{"compound": "Ta6PdAu", "space_group": "Pm-3", "method": "r²SCAN", "Ta–Ta nearest-neighbor distance [Å]": 2.58, "shortest Ta–Au distance [Å]": 2.90, "shortest Ta–Pd distance [Å]": 2.90}